compound & space group & system & method & volume per atom [Å^3/atom] \\
\hline
Y4HfZrN6 & C2/m & - & SCAN+rVV10 & 13 \\
BAl$_3$P$_3$Sb & Amm2, orthorhombic & - & vdW-DF-cx & 20 \\
Sc3InN4 & Pm-3m & at 3 GPa & r2SCAN & 12 \\
CsRbNa2TiTe4 & P2 & - & PBEsol & 40 \\
BeZnS$_2$ & Cm, monoclinic & - & PET-OMAD-S (machine-learned potential) & 17 \\
SrMgAg$_2$In$_2$ & P$\bar{3}$m1, trigonal & - & r2SCAN & 25 \\
Cs$_3$La$_3$TeS$_5$ & Cm, monoclinic & - & PBEsol & 33 \\
RbBrF$_6$ & R$\bar{3}$m, rhombohedral & +1.5% equibiaxial strain in (10$\bar{1}$0) & TM & 16 \\
Sc2N & R-3m & - & HSEsol & 15 \\
LiCd$_2$InSe$_4$ & I$\bar{4}$2m, tetragonal & - & PET-MAD-S 1.6+D3(BJ) (machine-learned potential) & 27 \\
Zn$_3$HgS$_2$Se$_2$ & C2, monoclinic & - & r2SCAN+D3(BJ) & 22 \\
WAs & P4/nmm & - & r2SCAN-L & 16 \\